First-principles data

a-InGaZnO4 at a low density of 5.53 g/cm³, O atom (bonded to 2 In, 1 Ga and 1 Zn; 3.47 Å from the defect) at an O vacancy holding one H (charge -1; as H on metal; the missing O was bonded to 2 In and 1 Zn; nearest metals Zn at 1.7 Å, In at 1.7 Å, In at 2.3 Å, Zn at 3.2 Å and In at 3.3 Å); r2SCAN (remark: not checked against measurements; a learned potential made the glass; metals trap two of the electrons, and in HSE06 such forms are almost never as stable as charge +1; without the cell's charged background, about 0.2 eV higher per unit of positive charge; with the core hole its sign may differ); initial-state contribution to the O 1s binding energy shift from the average over O atoms in the defect-free film 0.30 eV; O 1s binding energy shift in the initial-state approximation, relative to the same atom without the defect -0.34 eV
reaction Ru(CH2CHCH2)2(cod)(g) + 14 NH3(g) → Ru(s) + 14 HCN(g) + 25 H2(g), cod: 1,5-cyclooctadiene; optB88-vdW//rev-vdW-DF2 (remark: this method missed its lab check, putting depositions too far uphill); reaction energy (electronic) 28.86 eV; Gibbs free energy change at 200 °C for gaseous reactants and products each at 1 bar 7.44 eV; Gibbs free energy change at 300 °C for gaseous reactants and products each at 1 bar 4.17 eV; Gibbs free energy change at 400 °C for gaseous reactants and products each at 1 bar 0.84 eV
bare Cu(111) slab, reaction C2H5O* → C2H5* + O* at a full inhibitor layer of ethanol (bound by EtOH → C2H5O* + ½ H2; 4.7 per nm²), supercell area of 1.48 nm²; rev-vdW-DF2//r²SCAN+rVV10 (remark: r2SCAN+rVV10 missed its lab check on layers' densities and losses); activation barrier 1.71 eV
CH3CCH on Si-terminated NiSi2(111); detailed balance with unit sticking on rev-vdW-DF2 (remark: this method missed its lab check on binding energies); log10(k_des/s⁻¹) at 200 °C -0.7; log10(k_des/s⁻¹) at 300 °C 2.5; log10(k_des/s⁻¹) at 400 °C 4.7
a-SiC:H (42 at.% H, Si40C44H60), one NO molecule, most favorable site in one cell, center to nearest glass atom 2.46 Å before insertion, shortest contact after insertion 2.46 Å for O–H; PBE0-D3(BJ) on r²SCAN+rVV10 geometries (remark: not checked against measurements; the glass is a bond-switching model; the search can miss sites where the gas takes an electron or reacts); E(host + dissolved gas) − E(host) − E(free gas) -0.22 eV
gallium nitride, copper atom occupying a gallium lattice site, lowest-energy configuration for each charge state; HSE06 (remark: not checked against measurements); defect relaxation volume for q = 0 0.3 Å³; strain derivative of the formation energy in charge state 0 under tensile biaxial strain in the (001) plane -33 meV/%; minimum ∂E_form/∂ε over orientations, uniaxial tension along [100] with lateral relaxation, charge state 0 -49 meV/%; rate of change of the formation energy with uniaxial-stress tensile strain along [100], q = 0, highest value over orientations 8 meV/%
the reaction PtI2* → PtI* + I* on Si-terminated PtSi(011) (axes b < a < c); rev-vdW-DF2 (remark: this method puts whole depositions too far uphill); surface reaction energy ΔE, each adsorbate in its own cell -0.06 eV
amorphous In-Ga-Zn oxide (In:Ga:Zn = 1:3:2), O atom (neighbours Ga at 1.83 Å (which has 4 O), Ga at 1.88 Å (4 O), Zn at 2.02 Å (4 O)), defect-free, quenched sample 5; LAK ΔSCF on r²SCAN geometries (remark: not checked against measurements; a learned potential made the glass); core-electron binding energy shift ΔCEBE of O 1s from the O mean in the defect-free film -0.11 eV
the gas-phase dissociative ionization e⁻ + SiF(OSiH3) → SiF + SiH3O⁺ (rearranged) + 2 e⁻; B2GP-PLYP-D3(BJ)//ωB97X-D3(BJ) (remark: not checked against measurements); thermodynamic threshold (T = 0 K) 11.82 eV
loss of one Cl atom from adsorbed SiClOH to the surface, forming SiOH* and Cl*, on Si-terminated MoSi2(112) in the tetragonal phase; harmonic transition-state theory on rev-vdW-DF2 (remark: this method missed its lab check on barriers); log10 of the rate constant of the forward reaction in s⁻¹ at 200 °C 9.5; log10 of the rate constant of the forward reaction in s⁻¹ at 300 °C 10.2; log10 of the rate constant of the forward reaction in s⁻¹ at 400 °C 10.6
reaction Cu(acac)2* + H* → Cu(acac)* + Hacac* on Al-terminated θ-CuAl2(001), Hacac: acetylacetone (enol), acac: acetylacetonate; optB88-vdW//rev-vdW-DF2 (remark: the same calculation in rev-vdW-DF2 missed its lab check; a bond is so stretched that an adsorbate may be little more than its pieces; the barrier may be far too high, as the path may not begin at the reactant's lowest pose); E_a relative to separately adsorbed reactants 2.24 eV
amorphous Si3N4 with 4.3 NH2 and 4.3 NH per 100 Å² of surface, reaction [C11H19O2]* + MoO2Cl2 → Cl* + [C11H19O2]MoO2Cl at a full inhibitor layer of 2,2,6,6-tetramethyl-3,5-heptanedione (enol) (bound by Hthd + NH2* → C11H19O2* + NH3; 1.7 per nm²), less one molecule per cell,, supercell area of 1.16 nm²; r²SCAN+rVV10 (remark: one patch of a glass that a learned potential made; the reference layer relaxed to a lower form; the slab has a lower form); Bader net atomic charge of the reacting Si at the saddle point 3.11 e; Bader net atomic charge of the reacting O at the saddle point -1.32 e; Bader net atomic charge of the reacting Mo at the saddle point 2.56 e; Bader net atomic charge of the reacting Cl at the saddle point -0.70 e
bare Mo(110) slab, reaction HfCl4 → HfCl3* + Cl* at a full inhibitor layer of 3-hexyne (bound by hexyne → C6H9* + ½ H2; 3.3 per nm²), less one molecule per cell,, supercell area of 1.54 nm²; rev-vdW-DF2//r²SCAN+rVV10 (remark: not checked against measurements; the top may be a constrained point on the way into the layer); apparent activation energy relative to the separated reactants -0.12 eV; ΔE‡ shift of the TS level by the inhibitor (inhibited − uninhibited, best site on each) 2.72 eV
(001) superlattice composed of the perovskites SrTiO3 and BaTiO3, 2 and 2 cation planes in turn, stress-free, space group Cm; r²SCAN+rVV10 (remark: not checked against measurements); effective coordination number of Ba 11.9; max. Ba displacement from ideal site 0.11 Å; average bond length d_av of Ti 1.953 Å; min. Ti bond length 1.850 Å; effective coordination number of Ti 5.6; max. Ti displacement from ideal site 0.20 Å
AlMe2(OiPr) adsorbed on bare AlN(10-10), coverage 0.59 per nm², reacted: split into AlC4H10O (on Al and N) and CH3 (on Al), 1 Al-C bond opened; r²SCAN+rVV10 (remark: not checked against measurements; counts from the monomer, though the vapour can be largely dimers; other products may be lower); adsorption energy of the reacted state relative to the gas-phase molecule (negative if exothermic) -4.53 eV
Σ3 asymmetric tilt GB in fcc Ag, (77-5) plane of one grain facing (-1 -1 11) of the other, tilt axis [1-10]; r2SCAN (remark: not checked against measurements; may depend on the cell's size); separation energy 1.66 J/m2